Calculations on SrInB₂O₆ [R3̄, no. 148] with MACE-MPA-0 (machine-learned potential) yield an atomic volume of 13.1 Å^3/atom.
Calculations on Pb₂Li₂STeF₂ [P4mm, no. 99] with r2SCAN+rVV10 yield a formation enthalpy of -1.60 eV atom⁻¹.
Calculations on BaSrPdAg₃Ga₄ [I2₁2₁2₁, no. 24] ([001] axis strained uniaxially by +3%) with r2SCAN+D3(BJ)-ATM yield a D(E) averaged from about 0.4 eV below to about 0.4 eV above EF of 0.506 states/eV per atom.
Calculations on Mg₄Be₃S₆Se [R3m, no. 160] with DFT (r2SCAN) yield a formation enthalpy of -1.31 eV atom⁻¹.
Calculations on P2SSe2 [C2/m] (at 0.5 GPa) with HSE06+D3(BJ) yield a calculated min. direct gap of 0.969 eV.
Calculations on strontium zirconium trioxide (SrZrO₃) [Pnma, no. 62] ((100) biaxial strain, ε = +3%) with DFT (r2SCAN) yield a calculated min. direct gap of 3.939 eV.
Calculations on Ag₈In₃Sb [R3m, no. 160] with hybrid DFT (HSE06) yield an atomic volume of 20.5 Å^3/atom.
With DFT (r2SCAN), we obtain for Ga₅N₃P₂ [R3m, no. 160] ((0001) biaxial strain, ε = +1.5%) a D(E) averaged from about 0.2 eV below to about 0.2 eV above EF of 0.041 states/eV per atom, a strain energy of 5.307 meV/atom and a mean biaxial stress (tension positive) of 3.816 GPa.
With DFT (r2SCAN), we obtain for CsAgC2 [P42/mmc] a formation enthalpy of 0.25 eV atom⁻¹.
With DFT (LDA), we obtain for PbBi₂S₄ [Cmcm, no. 63] an electron band mass of 0.18 m₀.
With hybrid DFT (HSE06), we obtain for rock salt lanthanum monosulphide a D(E) averaged from about 0.2 eV below to about 0.2 eV above EF of 0.465 states/eV per atom, an average electron speed at the Fermi level of 8.688 10⁵ m/s, a GH of 42.57 GPa, a Young's modulus (Voigt–Reuss–Hill average) of 109.9 GPa, a single-crystal elastic constant C11 of 211.7 GPa and a single-crystal elastic constant C12 of 25.54 GPa.
With HSEsol, we obtain for gamma-SeO2 [Pmc21] (-3% biaxial strain in the (001) plane) a calculated min. direct gap of 5.379 eV.
With DFT (LDA), we obtain for CClN [R3m] an incompressibility of 15 GPa.
Calculations on Ca₂Al₂S₂Se₃ [P3̄m1, no. 164] with HSE06+D3(BJ) yield a calculated min. direct gap of 2.153 eV and a direction-averaged hole mass mh (harmonic mean) of 0.637 m₀.
With r2SCAN+SOC, we obtain for SrCu₂GeSb₂ [P3̄m1, no. 164] ((0001) biaxial strain, ε = -2%) an atomic volume of 22.6 Å^3/atom.
With DFT (r2SCAN), we obtain for HgZnSeTe [Pmn2₁, no. 31] (under uniaxial strain of +1% in the [100] direction, other dimensions fixed) a mean nearest-neighbour distance of 2.574 Å, a shortest Hg nearest-neighbour distance of 2.693 Å and a maximum first-shell Hg–neighbour separation r_max of 2.821 Å.